Computed values

Co2Al3 (P-3m1) by DFT (r2SCAN) → ΔH_f -0.35 eV/atom
IrPt14CuSi8 (P-42m) by OFR2 → mean atomic volume 15.1 Å3/atom